First-principles data

- bare Ru(0001) versus methylated amorphous SiO2 (a model of SiOCH), with 2.8 Si-CH3 and 1.4 OH per nm², initial uptake of RuO4 after the inhibitor (dimethylamino)trimethylsilane (100 Pa; a layer with a one-molecule gap in each cell wherever it stays, which leaves SiOCH with none), precursor at 10 Pa: transition-state theory on rev-vdW-DF2//r2SCAN+rVV10 (no better than guessing on published processes) (remark: this method missed its lab check on sticking probabilities; first steps on ideal surfaces, not a film's selectivity; one patch of a glass that a learned potential made; the slab may have a lower form; this approach missed its lab check on selectivity; uptake on Ru(0001) may be too high; uptake on SiOCH may be too low) lg of the substrate-to-substrate uptake rate ratio, Ru(0001) divided by SiOCH, T = 150 °C 13.8, lg of the substrate-to-substrate uptake rate ratio, Ru(0001) divided by SiOCH, T = 250 °C 11.9, lg of the substrate-to-substrate uptake rate ratio, Ru(0001) divided by SiOCH, T = 350 °C 10.6